First-principles data

## Cl6InRbSn (P312), (11-20) surface plane, slab thickness = 14.1 Å
optB88-vdW results
remark: doubtful: it includes the strain energy of another functional's geometry
γ_surf: 0.18 J m⁻²

## AlGaNiO4 (Imma), In_Ga, 1 out of 4
r2SCAN+rVV10 results
remark: not the ground state
net μ_spin per cell: 8 μB
highest spin magnetic moment among all atomic sites: 1.659 μB